Computed values

near-interface O vacancy with 2 N substituting for 2 adjacent O in model 2 of a-SiO₂ on a-InGaZnO₄, within non-crystalline InGaZnO₄, 1.3 Å from interface no. 2 by hybrid DFT (HSE06) (remark: one site in one model; this method missed its lab check) → isotropic N-14 hyperfine coupling of the atom with the most spin (charge state +1) 33.3 MHz